DFT results

With PET-OMat-S (machine-learned potential), we obtain for V2TaNbO8 in C2/m a lowest zone-center optical phonon frequency (negative if imaginary) of -94.20 cm-1.
Calculations on tetragonal RuAl2 in I4/mmm with SevenNet-0 (machine-learned potential) yield a lowest zone-center optical phonon frequency (negative if imaginary) of 152.9 cm-1.
With GFN1-xTB (tight binding), we obtain for tetragonal Ga4P3As in P-4m2 (-1.6% (001) biaxial strain) a lowest zone-center optical phonon frequency (negative if imaginary) of 64.35 cm-1.
With PET-OMat-S (machine-learned potential), we obtain for Cr3P in I-42m a lowest zone-center optical phonon frequency (negative if imaginary) of -64.05 cm-1.
Calculations on a nanosheet of CuSnO2 (biaxial strain ε_∥ = +0.8%) with PET-OMAD-S (machine-learned potential) yield a lowest zone-center optical phonon frequency (negative if imaginary) of 153.6 cm-1.
Calculations on Cd2PdIn in F-43m with MACE-MPA-0 (machine-learned potential) yield a lowest zone-center optical phonon frequency (negative if imaginary) of 53.85 cm-1.
Calculations on hexagonal WS2 in P63/mmc (+2.4% (0001) biaxial strain) with optB86b-vdW yield a lowest zone-center optical phonon frequency (negative if imaginary) of 24.39 cm-1.
Calculations on Co7Ni in Pmm2 with MEAM (force field) yield a lowest zone-center optical phonon frequency (negative if imaginary) of 155.9 cm-1.
Calculations on rhombohedral ScAlO3 in R32 with DFT (r2SCAN) yield a lowest zone-center optical phonon frequency (negative if imaginary) of 212.2 cm-1.
Calculations on a nanosheet of SnPtS4 with PET-OMat-S (machine-learned potential) yield a lowest zone-center optical phonon frequency (negative if imaginary) of 101.8 cm-1.
With DFT (r2SCAN), we obtain for monoclinic YSc2N3 in C2/m (+1% (001) biaxial strain) a lowest zone-center optical phonon frequency (negative if imaginary) of 153.4 cm-1.
With PET-OMat-S (machine-learned potential), we obtain for hexagonal close-packed Rh (+2.4% axial strain along [11-20] at fixed cross-section) a lowest zone-center optical phonon frequency (negative if imaginary) of 133.2 cm-1.